Simulation summary

With DFT (PBEsol), we obtain for a Sn-on-In substitution (site 2 of 2) in orthorhombic ordered In₀.₅Ga₀.₅Sb [C222, #21] (1 in 9) a density of electronic states g(E) within roughly 0.4 eV on either side of the Fermi level of 0.428 states/eV per atom.

With HSE06 hybrid DFT, we obtain for α-As₂Te₃ a computed maximum gap around the Fermi energy of 0.831 eV and a computed energy gap between occupied and unoccupied states of 0.831 eV. Experimentally, As2Te3 (C2/m) has a band gap of 1.0 eV (monoclinic, 0 K).

With r2SCAN meta-GGA, we obtain for a Na-on-Sn substitution in rutile SnO₂ (12.5% Na) (remark: doubtful) a lattice constant c of 3.249 Å and a relative change in volume per atom of 3.012 %.

Calculations on As substituting for Si in Sr3Pd7Si2 [C2/m] (1 in 6) with DFT (PBEsol) yield an energy of substitution of 0.74 eV.

Calculations on a neutral Al-on-Cu antisite defect (site 2 of 4) in trigonal Ag₂Cu₂Al [P3m1, #156] (40-atom cell, from the pure elements) with SevenNet-0 (machine-learned potential) yield an E_form of -0.24 eV.

Calculations on a P-on-Ge substitution (site 2 of 8) in triclinic ordered Sn₀.₄₃₇₅Si₀.₀₆₂₅Ge₀.₅ [P1, #1] (1 in 16) with r2SCAN meta-GGA yield an a of 4.295 Å, a unit cell dimension b of 7.408 Å, a lattice constant c of 14.60 Å, a ⟨d⟩ from the doped site to its 4 NNs of 2.622 Å and a relative change in volume per atom of -0.122 %.

Calculations on HP2-SiS₂ with HSE12s yield a computed maximum gap around the Fermi energy of 3.886 eV and a computed energy gap between occupied and unoccupied states of 3.886 eV.

With r2SCAN meta-GGA, we obtain for orthorhombic PtAu₃(110) [Pmmm, #47] (11.6 Å film) a computed E_gap of 0.00 eV.

Calculations on Zr8Ir5RhCo2 [Cm] with SevenNet-l3i5 (machine-learned potential) yield a transverse wave speed c_T in a polycrystalline solid of 1.542 km/s and an elastic Debye temperature θ_D of 198.4 K.

With HSE06 hybrid DFT, we obtain for a neutral Ge monovacancy in orthorhombic Ti₃VSi₂Ge₂ [Pmmm, #47] (32-atom cell, from the pure elements) (remark: doubtful: it includes the strain energy of another functional's geometry) an E_form of 2.29 eV.

With r2SCAN meta-GGA, we obtain for a Bi-on-Co substitution in orthorhombic HfCoSi [Pnma, #62] (1 in 8) a density of electronic states g(E) within roughly 0.4 eV on either side of the Fermi level of 0.550 states/eV per atom.

Calculations on a neutral O monovacancy in monoclinic Ba₄In₂O [P2₁/m, #11] (28-atom cell) with HISS yield a density of electronic states g(E) within roughly 0.4 eV on either side of the Fermi level of 0.664 states/eV per atom.

With MACE-MPA-0+D3(BJ) (machine-learned potential), we obtain for monoclinic K₂PdSSe [Cm, #8] a compression modulus of 33 GPa.

With HSE06 hybrid DFT, we obtain for an In-on-Sb substitution in hexagonal Zr₆CuSb₂ [P6̄2m, #189] (25% In) a density of electronic states g(E) within roughly 0.4 eV on either side of the Fermi level of 0.662 states/eV per atom.

With DFT (PBEsol), we obtain for monoclinic Hf₂Zr₆SiCN₄ [C2, #5] a V/N of 14.8 Å³/atom.

Calculations on a neutral Br monovacancy (next to 1 Br) in tetragonal Cs₂AuBr₇ [I4/mmm, #139] (30-atom cell, from the pure elements) with DFT-LDA (remark: doubtful: it includes the strain energy of another functional's geometry) yield an E_form of 2.19 eV.